First-principles data

bare (100) face of silicon (asymmetric dimers, p(2×2) periodicity) versus noncrystalline HfO2 carrying 6.7 OH groups per square nanometre, initial uptake of SiH4 with no inhibitor, precursor at 10 Pa | transition-state theory on r2SCAN+rVV10 (no better than guessing on published processes) (remark: this method missed its lab check on sticking probabilities; first steps on ideal surfaces, not a film's selectivity; one patch of a glass that a learned potential made; this approach missed its lab check on selectivity) | log₁₀ of the uptake rate on bare Si relative to that on HfO2 (T = 400 °C) 4.6 | log₁₀ of the uptake rate on bare Si relative to that on HfO2 (T = 500 °C) 4.0 | log₁₀ of the uptake rate on bare Si relative to that on HfO2 (T = 600 °C) 2.7